Computed values

GaNaTe₂ in I4/mcm; r2SCAN+rVV10; bulk modulus B_0 27 GPa
La3AlO6 in Cmc21; G0W0 with the Bethe-Salpeter equation (from r2SCAN); lowest direct exciton energy (G0W0+BSE) 6.33 eV; calculated exciton binding energy E_b accounted for in the optical band gap 0.67 eV
BMn₃ in Cmcm; r2SCAN; mass density 6.77 g/cm³; energy relative to competing phases 18 meV atom⁻¹; cohesion energy 4.19 eV per atom; DOS at the Fermi level 0.23 per eV per atom
In₄PSb₃ in P4̄3m; HSE06; calculated minimum direct band gap 0.38 eV